Simulation summary

Compound, Symmetry, Functional, Theoretical electronic band gap [eV]
C2H2O4, Pbca, r²SCAN+rVV10, 3.62
As1 Sb3 Se6, #11, HSE06, 0.39